DFT results

an O vacancy near the interface of nitrided SiO2 on the polar faces of 4H-SiC, 0.6 Å into the amorphous SiO2 from interface 2, the C face, (000-1), of 4H-SiC against nitrided SiO2, total charge +1, reaction: among the atoms of Si-H-C, a step that breaks C-H and forms C-Si and O-H by r2SCAN (remark: one path at one site in one model; a more direct path may be much lower; the products have a lower arrangement; not checked against measurements) => activation energy of the reverse reaction 1.87 eV
β-Si$_3$N$_4$(0001) with surface densities of 6.0 NH$_2$/nm² and 6.0 NH/nm², etch step (*N)2(*NH)Si(NH2) + HF(g) + HF(g) → (*N)(*NH)SiF(NH2) + *NH + HF(g) (HF breaking the Si-N back bond (to *N), with a second HF as the proton's relay), 1.50 nm² surface cell by HSE06-D3(BJ)//r2SCAN+rVV10 (remark: r2SCAN+rVV10 missed its lab check on barriers; a higher saddle may lie on the way; the saddle covers only a later part of the step; the saddle covers only part of the step) => E$_a$,rev (from an intermediate) 0.15 eV